Formula, System, Theory, Remark, Result
bare amorphous InGaZnO4, "C atom (in C2H6Ga; bonded to 3 H and Ga; C-Ga 1.96 Å) of reacted GaMe3 (split into C2H6Ga (on O) and CH3 (on Ga)), coverage 0.86 per nm²", r²SCAN+rVV10, "one small patch, and a learned potential made the glass; other products may be lower", bond length C-H 1.09 Å; height above the adsorbate-free surface's top heavy atom 1.0 Å
In_3 adsorbed on F-covered α-cristobalite SiO2(101) (4.9 F/nm²), "most stable configuration found, no reaction with the surface", rev-vdW-DF2, the same calculation in r2SCAN+rVV10 missed its lab check; rests on an intact structure that is metastable against reacting with the surface; the flat form isn't level, binding energy per atom against isolated adatoms (positive if bound) 0.82 eV; energy to detach one atom as an isolated adatom 1.36 eV; binding energy per atom against free atoms (positive if bound) 1.09 eV